Calculated properties

r²SCAN predicts that Sr<sub>2</sub>LaTaO<sub>6</sub> (space group Pc) has a shear modulus of 55 GPa and a Young's modulus of 145 GPa. r²SCAN predicts that Li13Zn4N7 (space group R-3m) has a formation energy of -0.5 eV/atom. r2SCAN+U gives MnSn(BO<sub>3</sub>)<sub>2</sub> (space group R-3) a bulk modulus of 153 GPa. r²SCAN gives the MgRh<sub>2</sub>Ge<sub>2</sub> (11-20) surface (space group P-3m1) a surface energy of 1.0 J/m2. r2SCAN+U predicts that Co<sub>2</sub>ScAl<sub>3</sub>O<sub>8</sub> (space group P2<sub>1</sub>) has a formation energy of -2.8 eV/atom. r²SCAN predicts that the AcSn<sub>3</sub> (111) surface (space group Pm-3m) has a work function of 3.5 eV. r2SCAN+D4 gives Sb<sub>4</sub>Te (space group R-3m) a density of 6.43 g/cm³, an energy above competing phases of 35 meV/atom and a states at Fermi level of 0.29 per eV per atom. r²SCAN predicts that Zn<sub>2</sub>Rh<sub>3</sub>O<sub>8</sub> (space group R-3m) has a calculated band gap of 0.2 eV. r²SCAN gives Nb<sub>4</sub>N<sub>5</sub> (space group I-4m2) a density of 7.73 g/cm³, an energy above competing phases of 50 meV/atom and a states at Fermi level of 0.16 per eV per atom. r2SCAN, against HSE06's band edges predicts that N<sub>O</sub> in GeTa<sub>2</sub>O<sub>6</sub> (space group Cc) has a defect's acceptor level, above the valence-band top of 1.16 eV and a depth of N's deepest level of 1.16 eV. r²SCAN predicts that Ba<sub>2</sub>ThZrO<sub>6</sub> (space group P2<sub>1</sub>/c) has a magnetic moment of 0.0 μB/atom. HSE gives Sr4Mg2Sb2S3 (space group P-3m1) a calculated least direct gap of 2.24 eV and a calculated band gap with spin-orbit coupling of 1.31 eV. r²SCAN gives Re<sub>3</sub>Si<sub>4</sub>Te<sub>3</sub> (space group Im-3m) an electronic permittivity by r2SCAN of 22.41. r2SCAN+rVV10 gives Sr2Ag2SeSF2 (space group P4mm) a shear modulus of 32 GPa and a Young's modulus of 83 GPa. r²SCAN gives Mn3FeNiBi2 (space group Ima2) a bulk modulus of 65 GPa. HSE gives GaCrRh<sub>2</sub>O<sub>6</sub> (space group C2/c) a calculated band gap of 3.1 eV. HSE predicts that CdI2-type SiS<sub>2</sub> (space group P-3m1) has a calculated least direct gap of 2.86 eV. r²SCAN predicts that Re2N3 (space group Cmcm) has a magnetic moment of 0.0 μB/atom. r2SCAN+rVV10 gives CdBe<sub>3</sub>S<sub>4</sub> (space group P2<sub>1</sub>) a density of 3.37 g/cm³ and a cohesive energy of 4.25 eV/atom. r²SCAN predicts that Ca<sub>5</sub>Ge<sub>2</sub>Po<sub>2</sub> (space group I4<sub>1</sub>/acd) has a density of 4.82 g/cm³, an energy above competing phases of -22 meV/atom and a cohesive energy of 3.66 eV/atom. r2SCAN+rVV10 predicts that LiBaP (space group P6<sub>3</sub>/mmc) has a magnetic moment of 0.0 μB/atom. HSE gives CsCuUTeSe<sub>2</sub> (space group Cmcm) a calculated least direct gap of 1.80 eV. r2SCAN+rVV10 gives EuIn<sub>17</sub>SbSe<sub>8</sub>S<sub>9</sub> (space group P3m1) (remark: the magnetic order is undecided) a magnetic moment of 0.2 μB/atom. r²SCAN gives columbite-type MgV<sub>2</sub>O<sub>6</sub> (space group Pbcn) a magnetic moment of 0.0 μB/atom.